First-principles data

- reaction Co(acac)2(g) + 2 SiH3N(CH3)2(g) → CoSi2(s) + 2 HN(CH3)2(g) + 2 CH3CCH(g) + 2 HCHO(g) + 2 CO(g) + 3 H2(g), acac: acetylacetonate: RPBE//rev-vdW-DF2 (remark: this method missed its lab check, putting depositions too far uphill) electronic energy change of the reaction, ΔE 5.92 eV, free energy of reaction, ΔG_r, at 200 °C and a partial pressure of 1 bar for each gas -0.35 eV, free energy of reaction, ΔG_r, at 300 °C and a partial pressure of 1 bar for each gas -1.52 eV, free energy of reaction, ΔG_r, at 400 °C and a partial pressure of 1 bar for each gas -2.68 eV
- amorphous HfO2 on amorphous In3GaZn2O8, Zn atom (bonded to 5 O at 1.89 to 2.25 Å; 3.0 Å from the defect's centre; 1.1 Å into the amorphous In3GaZn2O8 from the interface) at an O vacancy with added NH (charge +6; 0.7 Å into the amorphous In3GaZn2O8 from the interface) in a stack: r²SCAN ΔSCF on HSE06 geometries (remark: atoms' shifts narrowly missed their lab check; one small model of the interface; includes a wider rearrangement of the stack; atoms move off their sites; the passivant doesn't stay bonded at the defect; a lower structure may be missing) ΔE_B(Zn 2p) relative to the same atom in the defect-free system 1.57 eV
- wurtzite gallium(III) nitride in P6₃mc, Zn atom occupying a Ga lattice site adjacent to the Li interstitial, charge 0, atom: Li with 5 N at 1.93 to 2.50 Å, 1 Zn at 2.24 Å and 5 Ga at 2.32 to 2.50 Å, part of the defect: HSE06 ΔSCF on r²SCAN geometries (remark: such values missed their lab check, which had only other elements) Li 1s BE shift referenced to the lithium-on-gallium defect with charge -2 3.47 eV
- zinc-blende silicon carbide, Ni interstitial, net charge +1, 1 unpaired e⁻, 1E20 defects/cc, free-carrier scattering omitted: HSE06 (partly with r²SCAN force constants) + T-matrix and Boltzmann transport (remark: the same calculation in r2SCAN missed its lab check on dopants that give free carriers; the defect's scattering is probably a little low; leaves out scattering by the defect's spin or reorientation; may not be converged in the phonon mesh) lattice thermal conductivity κ_L at 300 K for a boundary mean free path of 20 nm 30.7 W/(m·K), lattice thermal conductivity κ_L at 300 K for a boundary mean free path of 100 nm 67.0 W/(m·K), lattice thermal conductivity κ_L at 300 K for a boundary mean free path of 1000 nm 107 W/(m·K)
- substrate-free single-layer h-BN, one impact of a neutral 25 eV Ar atom, at normal incidence, trajectory 0.71 Å from an outermost B and 0.73 Å from an outermost N, 0 K substrate, depths referenced to the uppermost host atom, positive downward, negative above it: r²SCAN molecular dynamics (remark: one trajectory, not a mean) potential energy change at 81.5 fs 11.46 eV, potential energy change at 110.1 fs 11.57 eV, potential energy change at 150.4 fs 10.83 eV, potential energy change at 192.3 fs 11.03 eV
- amorphous InGaZnO4 of low density (4.75 g/cm³), O atom (neighbours Ga at 1.90 Å (which has 4 O), In at 2.02 Å (4 O), In at 2.07 Å (5 O)), defect-free, quenched sample 8, 1 eV broadening, energy scale calibrated to ZnO's measured peak: LAK with a full core hole on r²SCAN geometries (remark: not checked against measurements; a learned potential made the glass) O K-edge absorption cross section at the 1st of 4 peaks 0.84 Mb, σ_abs at O K-edge peak 2 of 4 0.90 Mb, photoabsorption cross-section σ at the 3rd of 4 O K-edge peaks 0.47 Mb, photoabsorption cross-section σ at O K-edge peak 4 of 4 0.48 Mb
- NH-decorated S vacancy near the interface of amorphous HfO₂ on a MoS₂ monolayer, located in the single layer of MoS₂, 1.5 Å off interface #1: HSE06+D3(BJ) (remark: one site in one model; the passivant doesn't stay bonded at the defect; includes a wider rearrangement of the stack; not checked against measurements) passivation reaction energy (negative if exothermic) exchanging atoms with N2 molecules and H2 molecules (Fermi level at mid-gap of monolayer MoS2) -3.34 eV, passivation reaction energy (negative if exothermic) from NH3, releasing H2 (Fermi level at mid-gap of monolayer MoS2) -2.22 eV
- ZnTe (F-43m) with Al on 6.25% of the Zn sites (1.1×10²¹ cm⁻³), periodic array of neutral dopants, at the undoped r2SCAN+rVV10 lattice, no spin-orbit coupling: r2SCAN meta-GGA (remark: not checked against measurements) VBM energy of the doped crystal relative to the pristine VBM, after alignment at the host cores -0.100 eV, unfolded spectral weight of the valence band maximum 97 %, percentage contribution of aluminum to the valence band maximum (VBM) 0.2 %, ΔE_C on doping (host-core aligned) -0.110 eV, conduction-band-edge spectral weight after doping 97 %, Al character of the CBM 5.1 %